Be2CaAs2 (P-3m1, no. 164); r2SCAN+rVV10; density: 3.95 g/cm³; energy above competing phases: -116 meV/atom; cohesive energy: 3.99 eV/atom
Zn5Ce (P6/mmm, no. 191); DFT-r2SCAN; density: 7.41 g/cm³; energy above competing phases: -7 meV/atom; cohesive energy: 2.21 eV/atom; states at Fermi level: 0.40 per eV per atom
Ca(OH)2·H2O (Pmm2, no. 25); r2SCAN+D3; net magnetic moment: 0.00 μB/atom
ThGa2 (P6/mmm); DFT-r2SCAN; density: 9.27 g/cm³; energy above competing phases: 6 meV/atom; cohesive energy: 4.61 eV/atom; states at Fermi level: 0.19 per eV per atom